First-principles data

SiC (space group P3m1, No. 156), substitutional P on the C site (PC) (site 5 of 5), 1 of 20 replaced by DFT-PBE (remark: doubtful) → net spin magnetisation per cell 0.210 μB, max. atomic spin moment m_s 0.005 μB
MnCl2 (space group Ccce, No. 68), neutral Mn vacancy defect (VMn), Mn-rich limit, 24-atom supercell by r2SCAN+rVV10 (remark: doubtful: it includes the strain energy of another functional's geometry) → formation energy E_f 4.93 eV
Al2TaNbO8 (space group Cm, No. 8) by RPBE (remark: doubtful: it includes the strain energy of another functional's geometry) → ΔH_f -2.67 eV per atom
Zr3HfSe8 (space group Pmm2), sheet, 1 layer by PBE+D3(BJ) → cleaving energy 0.39 J/m²